DFT results

RPBE//rev-vdW-DF2 predicts that *CHNH<sub>2</sub> → *NH<sub>2</sub> + *CH on the Al-terminated (100) facet of NiAl (remark: not checked against measurements) has a reaction energy (each species adsorbed separately) of -1.44 eV.
RPBE//r2SCAN+rVV10 gives the ligand transfer F* + AlCl(CH3)2 → CH3* + AlFCl(CH3), which hands CH3 to a top La atom (originally bonded to 9 F; already with 1 CH3 in place of as many F) on LaF3(0001) (1.33 nm² cell) (remark: not checked against measurements; the ligand ends on another atom) a reaction energy (from the separated reactants to the separated products) of 1.12 eV and a desorption energy of the gaseous product of 0.17 eV.
r2SCAN+rVV10//rev-vdW-DF2 gives the reaction NiI* → Ni* + I* on Ni/Si-terminated NiSi(010) (axes b < a < c) (remark: this method puts whole depositions too far uphill) a reaction energy (each species adsorbed separately) of 0.14 eV.
rev-vdW-DF2//r2SCAN+rVV10 gives the etch step XeF2(g) → F (on 1 W) + XeF (near the surface, with no covalent bond to it) (XeF2 breaking its Xe-F bond) on bare tetragonal W2N(001), of the β-Mo2N type (surface area of 1.46 nm² per cell) (remark: not checked against measurements; its electronic state is in doubt; the surface is metastable, as it has a lower form) a reaction energy (from the separated reactants to the product) of -4.17 eV.